| crystal | space group | theory | energy of mixing ΔE_mix (reference states: KAgC2 and KAuC2, both in space group P42/mmc) [meV per atom] |
|---|---|---|---|
| K4AgAu3C8 | Fmmm | r²SCAN | -0.474 |
| K2AgAuC4 | Pmmm | SevenNet-0 (machine-learned potential) | -0.327 |